Co3Zn (P-6m2), (11-20) surface, 3.8 Å film by HSE12s -> calculated band gap 0.0 eV